ZrTiGeSi3 (C2), (100) surface, 8.7 Å film / DFT-PBE / density of states within about 0.2 eV of the Fermi level: 0.478 states/eV per atom
SnMgTiTe4 (R3m), sheet, 1 layer / DFT (LDA) / density of states within about 0.2 eV of the Fermi level: 0.571 states/eV per atom / spin polarisation near the Fermi level: 55.04 % / largest spin moment on one atom: 0.528 μB